HSE06+SOC run on monoclinic calcium yttrium silver selenide CaYAgSe3 (space group P21/m) finished: intrinsic Seebeck coefficient along the direction of highest electrical conductivity at 900 K = -26 μV K⁻¹, undoped Seebeck coefficient along the second-best conducting direction at 900 K = -792 μV K⁻¹, intrinsic Seebeck coefficient along the least conductive principal axis at 900 K = -500 μV K⁻¹